DFT-PBE predicts that Ti4Pb2CaSrO12 [I4/mmm] (remark: doubtful: the cell and its end members may not have kept one structure) has an E_mix (ref. SrPbTi2O6 and CaPbTi2O6, both P4/mmm) of 0.710 meV atom⁻¹.